Compound & Case & Method & Remark & IAO atomic charge of oxygen in the electronic ground state [e] \\
\hline
a-HfO$_2$/a-Al$_2$O$_3$ stack & O atom (bonded to 3 Al at 1.77 to 1.92 Å; 4.6 Å from the defect's centre; 2.5 Å into the amorphous Al2O3 from the interface) at an O vacancy (charge +2; 0.1 Å into the amorphous Al2O3 from the interface) in a stack & HSE06 & one small model of the interface; includes a wider rearrangement of the stack; atoms move off their sites; a lower structure may be missing & -0.88 \\
HfO$_2$/SiO$_2$/Si(110) & O atom (bonded to 2 Si at 1.60 Å with an angle of 153°; 2.3 Å from the defect's centre; 1.9 Å into the amorphous SiO2 from the SiO2/HfO2 interface nearest the channel's lower face) at interstitial H (charge -1; 0.6 Å into the amorphous SiO2 from the SiO2/HfO2 interface nearest the channel's lower face) in a stack & HSE06 & one small model of the interface & -0.92 \\
SiO$_2$ on the (001) surface of Si$_{0.5}$Ge$_{0.5}$ constrained in plane to the silicon lattice & O atom (bonded to 2 Si at 1.62 to 1.65 Å with an angle of 132°; 3.1 Å from the defect's centre; 1.5 Å into the amorphous SiO2 from the interface) at a Si dangling bond (backed by two Si and one Ge, a centre of the Pb family) (charge 0; spin moment 1 μB; 0.9 Å into the Si0.5Ge0.5 from the interface) in a stack & HSE06 & one small model of the interface; the alloy is an ordered stand-in & -0.91 \\
amorphous HfO2 on amorphous InGaZnO4 & O atom (bonded to 1 Zn at 1.95 Å and 2 In at 2.01 to 2.06 Å; 5.6 Å from the defect's centre; 4.5 Å into the amorphous InGaZnO4 from the other interface) at an O vacancy (charge 0; 6.3 Å into the amorphous InGaZnO4 from the interface) in a stack & HSE06 & one small model of the interface; includes a wider rearrangement of the stack & -0.99 \\